* bare Si0.5Ge0.5(100) with buckled dimers (p(2×2)), etch step (*Ge)2(*SiF)GeF → the surface without it + GeF2(g) (GeF2 leaving, with its neighbour's F; once the site has reacted with 1 F2), 1.22 nm² cell: HSE06-D3(BJ)//r2SCAN+rVV10 (remark: not checked against measurements; for the first to leave a perfect terrace; it's only for a move to another site; one random arrangement of the alloy; other bonds change too) reaction energy (to the adsorbed products, before desorption) 3.79 eV
* F-43m BP containing 6.7×10²⁰ cm⁻³ of Te_P defects (1.56% of P sites), periodic array of neutral dopants, at the undoped r2SCAN lattice, no spin-orbit coupling: HSE06 on r2SCAN geometries (remark: not checked against measurements) Fermi level above the conduction band edge 0.200 eV